Computed values

crystal & symmetry & case & theory & remark & ΔH$_{f}$ [eV per atom] \\
\hline
Ba$_{4}$Zn$_{6}$TlGaSn$_{8}$ & I-42m, tetragonal & - & r2SCAN+SOC & - & -0.44 \\
chalcopyrite CdSiSb$_{2}$ & - & - & DFT-HSE06 & - & 0.00 \\
KBiSeTe & R3m, rhombohedral & - & DFT (LDA) & doubtful: it includes the strain energy of another functional's geometry & -0.69 \\
Ni4Cu5 & I4/mmm & - & PET-OMat-S (machine-learned potential) & - & 0.02 \\
HgHI & P1, triclinic & 2D sheet, 1L & rev-vdW-DF2 & - & -0.25 \\
TlGaSe$_{2}$ & I4/mcm, tetragonal & - & DFT-r2SCAN & - & -0.68 \\
Zr$_{2}$O & P4$_{2}$/mnm, tetragonal & - & DFT (LDA) & doubtful: it includes the strain energy of another functional's geometry & -2.09 \\
ZrW$_{2}$CrMo$_{2}$N$_{6}$ & P312, trigonal & - & DFT-PBEsol & - & -0.70 \\
La4Zr3ScBi2Sb2 & C2 & - & DFT-r2SCAN & - & -0.83 \\
TaRu$_{2}$ & Fd-3m, cubic & - & DFT-r2SCAN & doubtful: it includes the strain energy of another functional's geometry & -0.06 \\
YTi$_{2}$S$_{4}$I & P4/mmm, tetragonal & - & PET-OMAD-S (machine-learned potential) & - & -1.36 \\
V2Sn3Te10 & C2/m & - & DFT (LDA) & doubtful: it includes the strain energy of another functional's geometry & -0.17 \\